DFT results

Task: estimate the r2SCAN+rVV10 result for monoclinic (P21/c) Hf0.5Zr0.5O2 with N on 3.12% of the anion sites and compensating vacancies on 1.56% of the O sites (clamped to the polar phase's (111) plane at 0% biaxial strain, in its own lowest orientation, one quasi-random Hf16Zr16O61N2 cell) (remark: not checked against measurements; the monoclinic phase is strongly distorted).
Answer: energy above the polar Pca2_1 film 40.0 meV per formula unit

Task: estimate the r2SCAN on r2SCAN+rVV10 geometries result for an O atom (bonded to H and C) of intact adsorbed HCOOH on clean GaAs(110) (θ = 0.74 nm⁻²).
Answer: O Bader charge (ground state) -1.19 e

Task: estimate the r2SCAN-D4//ωB97X-D3(BJ) result for the product complex of the vapor-phase ligand redistribution GaHF2 + AlH3 → GaH2F + AlH2F (spin singlet) (remark: not checked against measurements).
Answer: enthalpy at 298 K with respect to the infinitely separated reactants -292.8 kJ/mol

Q: What does RPBE-D3//r2SCAN+rVV10 give for RuCp2 adsorbed on Ge(110), with one H on each top Ge atom (coverage 0.74 per nm², intact) (remark: not checked against measurements)?
A: The adsorption energy, negative when adsorption is favourable is -0.42 eV.

Task: estimate the r2SCAN result for an O atom (neighbours Zn at 2.00 Å (which has 4 O), Zn at 2.02 Å (4 O), In at 2.20 Å (5 O), Zn at 2.20 Å (5 O); 3.04 Å from the defect) at an O vacancy holding one H (charge 0; as H on metal; the missing O was bonded to 1 In and 3 Zn; nearest metals Zn at 1.6 Å, In at 2.1 Å, Zn at 2.1 Å, Zn at 2.1 Å and Zn at 3.1 Å) in amorphous oxide of In and Zn in the atomic ratio 1:3 (remark: a learned potential made the glass; it may ionize in a larger cell; this form is never the stable one in HSE06).
Answer: l = 0 component of the spin population in the atom's PAW augmentation sphere 0.006 electrons and atomic p spin population (PAW sphere) 0.059 electrons

Task: estimate the r2SCAN result for Zr migration by the vacancy mechanism in RuTi in Pm-3m (on Ti's site, paired with a vacancy of Ti) (remark: not checked against measurements).
Answer: solute–vacancy binding energy (positive = attractive) 0.18 eV

Task: estimate the transition-state theory on HSE06-D3(BJ)//r2SCAN+rVV10 result for the reaction N-H* + Si(OMe)4 → N-Si(OMe)3* + MeOH (first ligand exchange) on β-Si3N4(0001) (NH2: 6.0/nm², NH: 6.0/nm²) (1.50 nm² supercell) (remark: r2SCAN+rVV10 missed its lab check on barriers; a higher saddle may lie on the way).
Answer: log10 of the rate constant (s⁻¹) for reaction from the adsorbed state at 100 °C -1.4, log10 of the rate constant (s⁻¹) for reaction from the adsorbed state at 200 °C 1.5, log10 of the rate constant (s⁻¹) for reaction from the adsorbed state at 300 °C 3.4 and log10 of the rate constant (s⁻¹) for reaction from the adsorbed state at 400 °C 4.8

Q: What does rev-vdW-DF2 give for Al(C2H5)Cp adsorbed on Al/Ru-terminated RuAl(110) (remark: an adsorbate's ring lies on the surface, and has nearly left its metal; some starts fell apart, so it may be short-lived)?
A: The total net Bader charge summed over the adsorbate atoms is 0.10 e, the work function change upon adsorption at one adsorbate per 1.01 nm² is -0.55 eV and the ω_max of the adsorbate (harmonic) is 3083 cm-1.

Q: What does PBEsol on HSE06 geometries give for the K_i-C_O associate in alpha-quartz SiO2 (charge 0, spin 1/2, about C1 symmetry, nucleus: O with 2 Si at 1.61 to 1.62 Å, 2.78 Å from the atom with the most spin)?
A: The a_iso(¹⁷O) is -2.10 MHz, the ¹⁷O anisotropic HFCC A_aniso (A∥ = A_iso + 2A_aniso) is -6.21 MHz, the electric quadrupole interaction constant eQV_zz/h of O-17 is -4.86 MHz and the spin density integrated over the atom's Voronoi cell is 0.037 electrons.

Q: What does harmonic transition-state theory on r2SCAN+rVV10//rev-vdW-DF2 give for CH3OH(ads) → CH3O(ads) + H(ads) on Me-amd-precovered (2.4 nm⁻²) Ru(10-15) (1.69 nm² cell, Me-amd: N,N'-dimethylacetamidinate) (remark: the same calculation in rev-vdW-DF2 missed its lab check on clean surfaces' barriers; any barrier to entering the layer is left out)?
A: The decadic logarithm of the reactive sticking coefficient at 300 °C in the absence of blocking by the layer is -0.9.

Task: estimate the HSE06 ΔSCF on r2SCAN geometries result for an O atom (neighbours In at 2.05 Å (which has 4 O), In at 2.12 Å (6 O), In at 2.15 Å (6 O); 2.65 Å from the defect) at interstitial H (charge -1; as H on metal; nearest metals In at 2.0 Å, In at 2.1 Å, In at 2.1 Å, In at 2.4 Å and In at 4.0 Å) in amorphous oxide of In and Ga in the atomic ratio 3:1 (remark: not checked against measurements; a learned potential made the glass; usually not the lowest form at this charge; without the cell's charged background, about 0.2 eV higher per unit of positive charge).
Answer: EB(O 1s) − ⟨EB(O 1s, defect-free film)⟩ -0.14 eV

Task: estimate the r2SCAN result for the C_i-Au_Si associate in Si-I (net spin moment: 0 μB for charge -1, 1 μB for charge -2) (remark: the same atoms are lower as another defect; the spin is unsure; may be a broken-symmetry spin state; one charge would lose its carrier to a band; such barriers missed their lab check, and real ones can be far lower).
Answer: classical electron-capture energy barrier from the crossing of the configuration-coordinate curves, initial charge -1 0.07 eV, Marcus barrier for electron capture in charge state -1 0.07 eV and activation barrier for capture of a hole at charge -2, Marcus model 2.45 eV